At the SCAN level, trigonal Sc2In3Ga3N8 (scandium indium gallium nitride) [P3m1] (remark: doubtful: it includes the strain energy of another functional's geometry) shows a heat of formation of -0.66 eV/atom.
At the PET-MAD-S 1.6 (machine-learned potential) level, HfMoP [P-62m] shows a heat of formation of -1.04 eV/atom.
At the HSE06 hybrid DFT level, orthorhombic Bi2TiO5 (bismuth titanium oxide) [Cmc21] shows a heat of formation of -1.93 eV/atom.
At the vdW-DF-cx level, BaAu2P4 [I4/mmm] shows a heat of formation of -0.35 eV/atom.
According to DFT (PBEsol), orthorhombic Cs2H2FBr3 [Fmm2] has a heat of formation of -1.48 eV/atom.
At the r2SCAN meta-GGA level, monoclinic Li2HgSnTeSe3 [Cm] shows a heat of formation of -0.74 eV/atom.
According to r2SCAN meta-GGA, tetragonal Hf4CB3 [P4/mmm] has a heat of formation of -0.63 eV/atom.
At the PET-MAD-S 1.6 (machine-learned potential) level, trigonal In3AlPAs3 [P3m1] shows a heat of formation of -0.41 eV/atom.
At the r²SCAN+D3(BJ)-ATM level, wurtzite-derived MgGeN2 (remark: doubtful: it includes the strain energy of another functional's geometry) shows a heat of formation of -0.78 eV/atom.
According to DFT (PBEsol), tetragonal PbB2Se4 [I422] has a heat of formation of -0.23 eV/atom.
According to PET-MAD-S 1.6 (machine-learned potential), tetragonal RbNaZn2P2 (rubidium sodium zinc phosphide) [P4mm] has a heat of formation of -0.51 eV/atom.
At the HSE06 hybrid DFT level, SnGe2Si5 [I-42m] shows a heat of formation of 0.06 eV/atom.